Simulation summary

PBE run on Mn2 Ni3 Rh3 (No. 115) finished: density = 9.852 g/cm^3, average distance from each atom to its closest neighbor = 2.578 Å, lattice parameter along the a axis = 3.682 Å, lattice parameter c = 7.393 Å, average nearest-neighbor distance at the 12-coordinate Rh site = 2.616 Å
PET-OMat-S (machine-learned potential) run on Cu1 Mg1 (No. 221), under +1.5% shear between [001] and [110] finished: strain energy = 0.647 meV atom⁻¹, τ_shear = 0.890 GPa
r2SCAN+D3(BJ) run on gold(I) bromide (No. 186) (remark: doubtful: it includes the strain energy of another functional's geometry) finished: relative total energy (I41/amd phase taken as zero) = 267.5 meV atom⁻¹
PBEsol run on Bi2RuCoO6 (P4/mmm) finished: V/N = 12 Å^3/atom